DFT results

We ran rev-vdW-DF2//r2SCAN+rVV10 on the etch step (*Si)2(*SiCl)SiCl + HCl(g) → (*Si)2SiCl2 + *SiHCl (HCl breaking the Si-Si dimer bond; biaxially strained by -2%) on Si(100)-(2×1), with one Cl on each dimer atom (1.14 nm² cell) (remark: not checked against measurements) and found that its adsorption energy before reaction (negative if bound) is -0.15 eV and its reaction energy (from the separated reactants to the product) is 0.18 eV.